## MgO in Fm-3m, (111) surface, 17.0 Å slab, with a stepped cut in a cell of 5.93 × 5.93 Å at 60°, on one of the slab's two faces, for the O atom 2.34 Å below the outermost atom
r2SCAN results
remark: may depend on the slab's thickness
q_Bader: -1.65 e
minimum O-Mg distance: 2 Å

## (2 1 0) molybdenum surface in Im-3m, uppermost Mo in a slab model cut with steps, 15.5 Å thick, lateral cell dimensions 3.15 by 14.09 Å
r2SCAN results
remark: r2SCAN probably overstates the clean faces' magnetism
q_Bader: -0.12 e
nearest-neighbour Mo-Mo distance: 2.54 Å

## IrSi in Pnma, (001) surface, MnP-type structure, axes b < a < c, 18.8 Å slab, with a stepped cut in a cell of 5.54 × 6.50 Å, for the Si atom 2.20 Å below the outermost atom
r2SCAN results
remark: r2SCAN probably overstates the clean faces' magnetism
q_Bader: 1.54 e
minimum Si-Ir distance: 2.355 Å

## (10-10) Ni2Al3 surface in P-3m1, D513 structure, 17.3 Å slab, cut between atomic planes 1.16 Å apart, with Al outermost on one side and Ni and Al on the other, reconstructed in a cell of 6.30 × 6.30 Å at 101°, on the side cut with Al outermost, for the Ni atom 2.21 Å below the outermost atom
r2SCAN results
q_Bader: -2.53 e
minimum Ni-Al distance: 2.421 Å